Crystal; Space group; System; Method; Remark; Formation energy [eV]
SnSi₃Ge₄; Pmm2, orthorhombic; V(Ge)⁰ (next to 4 Si), relative to the pure elements, supercell of 32 atoms; DFT (PBE); -; 3.58
Cd₃HgZn₂Se₆; P3m1, trigonal; V(Cd)⁰ (site 3 of 3), relative to the pure elements, supercell of 36 atoms; DFT (PBE); -; 3.13
Cd₂TeS; P4̄m2, tetragonal; V(Te)⁰, relative to the pure elements, supercell of 32 atoms; DFT-LDA; doubtful: it includes the strain energy of another functional's geometry; 2.82
Mg₂SnGeO₆; R3, rhombohedral; V(Ge)⁰, relative to the pure elements, supercell of 40 atoms; DFT-LDA; doubtful: it includes the strain energy of another functional's geometry; 11.78